{"compound": "reaction [NiCl2]2(g) + 4 SiH2Cl2(g) → Ni2Si(s) + 3 SiCl4(g) + 4 H2(g)", "method": "r2SCAN+rVV10//rev-vdW-DF2", "remark": "this method missed its lab check, putting depositions too far uphill", "electronic reaction energy [eV]": -6.14, "reaction free energy with each gas at 1 bar (200 °C) [eV]": -6.45, "reaction free energy with each gas at 1 bar (300 °C) [eV]": -6.49, "reaction free energy with each gas at 1 bar (400 °C) [eV]": -6.53}
{"compound": "reaction MoO2Cl2(g) + 5 SiH3CH3(g) → MoSi2(s) + SiCl2(g) + 2 SiO(g) + 15/2 H2(g) + 5 CH3(g)", "method": "rev-vdW-DF2", "remark": "this method missed its lab check, putting depositions too far uphill", "electronic reaction energy [eV]": 12.19, "reaction free energy with each gas at 1 bar (200 °C) [eV]": 5.51, "reaction free energy with each gas at 1 bar (300 °C) [eV]": 4.31, "reaction free energy with each gas at 1 bar (400 °C) [eV]": 3.10}